Calculated properties

compound  space group  case  functional  remark  ΔE_f [eV]
At1 Co1 O6 Ra1  P312  neutral Cu in an interstitial position, 27-atom supercell, referenced to the pure elements  HSE06  doubtful: it includes the strain energy of another functional's geometry  2.11
Nb2RhAl3 intermetallic  P6_3/mmc  neutral Nb vacancy, 36-atom supercell, referenced to the pure elements  r2SCAN  -  3.57
MgRh2Si  Cmcm  neutral Si vacancy, 24-atom cell, from the pure elements  r²SCAN+SOC  -  3.40
In3GaN4 (indium gallium nitride)  P-4m2  neutral In vacancy (site 2 of 2), 32-atom supercell, referenced to the pure elements  GAM  doubtful: it includes the strain energy of another functional's geometry  5.13
YO (yttrium oxide)  R-3m  neutral O vacancy, yttrium-rich, 28 atoms/cell  PBEsol  -  0.60
Al1 H1 O4 Sr3  I4/mcm  neutral Sr vacancy (10-fold site), 36-atom supercell, referenced to the pure elements  rVV10  doubtful: it includes the strain energy of another functional's geometry  8.02
V3C2Si  P63/mmc  neutral V vacancy (6-fold site), 48-atom cell, from the pure elements  MS-B86bl  doubtful: it includes the strain energy of another functional's geometry  4.49
RuPtNi2Al4 intermetallic  P4mm  neutral Ru vacancy, 32-atom supercell, referenced to the pure elements  r2SCAN  -  2.04
As3 In8 P5  P3m1  neutral In vacancy (site 3 of 8), 48-atom supercell, referenced to the pure elements  vdW-DF-cx  doubtful: it includes the strain energy of another functional's geometry  3.03
Bi3InTe6 (bismuth indium telluride)  Cmc2_1  neutral H in an interstitial position, 40-atom supercell, referenced to the pure elements  r²SCAN+SOC  doubtful: it includes the strain energy of another functional's geometry  0.12
La3Ru2Sn7 intermetallic  P2/m  neutral La self-interstitial, 24-atom supercell, referenced to the pure elements  PBEsol  -  2.11
K2NaInI4 (potassium sodium indium iodide)  P2/m  neutral I-on-In antisite, 32-atom supercell, referenced to the pure elements  r²SCAN+D3(BJ)-ATM  -  1.16
As1 Sc5 Se4  Immm  neutral Se-on-Sc antisite (site 2 of 3), 30-atom supercell, referenced to the pure elements  BEEF-vdW  doubtful: it includes the strain energy of another functional's geometry  1.98
Ni9Sn2Sb (nickel tin antimonide)  I4/mmm  neutral Ni vacancy (site 3 of 4), 48-atom supercell, referenced to the pure elements  PBEsol  -  0.56
NiCu3  C2/m  neutral Cu vacancy (site 1 of 3), 32-atom cell, Ni-rich  LDA  doubtful: it includes the strain energy of another functional's geometry  1.77
Ag2Cr3TaS8 (silver chromium tantalum sulfide)  P2/m  neutral S vacancy (next to 2 Ag and 3 Cr), 28-atom supercell, referenced to the pure elements  r2SCAN  not the ground state  2.39
LiTlZnSe2 (lithium thallium zinc selenide)  C2/m  neutral Tl-on-Zn antisite, 30-atom supercell, referenced to the pure elements  r²SCAN+rVV10  -  1.62
W4MoSi10 (tungsten molybdenum silicide)  Immm  neutral Si vacancy (next to 1 Mo, 5 Si and 4 W), 30-atom supercell, referenced to the pure elements  MACE-MPA-0 (machine-learned potential)  -  2.01
CaZn4Si3 (calcium zinc silicide)  P4/mmm  neutral Si vacancy (8-fold site), 32-atom supercell, referenced to the pure elements  r2SCAN  -  0.18
Ca3PdAg2 intermetallic  P4/mmm  neutral Ag vacancy, 24-atom supercell, referenced to the pure elements  LAK  doubtful: it includes the strain energy of another functional's geometry  0.61
N1 Si3 Ti5  P6_3/mcm  neutral N-on-Si antisite, 36-atom supercell, referenced to the pure elements  HSE06  doubtful: it includes the strain energy of another functional's geometry  1.59
Al4 As1 P1 Sb2  R3m  neutral Sb-on-Al antisite (next to 1 As and 3 P), 32-atom supercell, referenced to the pure elements  SevenNet-0 (machine-learned potential)  -  1.42
PtAgCuAl3 intermetallic  Pmm2  neutral Al-on-Cu antisite, 24-atom supercell, referenced to the pure elements  PET-OMAD-S (machine-learned potential)  -  0.35
Mg3Zr  P63/mmc  neutral Mg vacancy, 24-atom cell, Zr-rich  BEEF-vdW  doubtful: it includes the strain energy of another functional's geometry  2.00
GaAlP2 (gallium aluminum phosphide)  P2_1/m  neutral P-on-Ga antisite, 32-atom supercell, referenced to the pure elements  HSE06  doubtful: it includes the strain energy of another functional's geometry  2.20
Sn2Sb2Te5  Cm  neutral Sb vacancy (site 1 of 2), 36-atom cell, from the pure elements  PBEsol  doubtful  0.96
Mo3 S2 Te6 W1  Imm2  neutral W self-interstitial, 24-atom supercell, referenced to the pure elements  rev-vdW-DF2  doubtful: the cells may differ in a second way, such as a distortion that only some of them made, so their differences needn't come from the stated change  4.09
Ge2 Sb1 Ti5  I4/mcm  neutral Sb-on-Ge antisite, 32-atom supercell, referenced to the pure elements  LDA  doubtful: it includes the strain energy of another functional's geometry  0.42
As1 In6 Sb5  P4mm  neutral Sb vacancy (site 1 of 5), 24-atom supercell, referenced to the pure elements  HSE06  doubtful: it includes the strain energy of another functional's geometry  0.56
Mo1 S3 Se1 Ta1  P3m1  neutral Mo-on-S antisite (site 3 of 6), 36-atom supercell, referenced to the pure elements  rVV10  -  4.10
Ru5Co intermetallic  R32  neutral Ru vacancy (next to 2 Co and 10 Ru), ruthenium-rich, 24 atoms/cell  PBEsol  -  2.66
Na3LuCl6 (sodium lutetium chloride)  R3  neutral Cl vacancy (site 1 of 2), 30-atom supercell, referenced to the pure elements  LDA  doubtful: it includes the strain energy of another functional's geometry  4.89